DFT results

Within DFT-PBEsol, LiC [#71] (+0.8% isotropic strain within the (001) plane) is found to have a longest C bond length in the first coordination shell of 1.260 Å and an εzz (z normal to the (001) plane) of -0.268 %.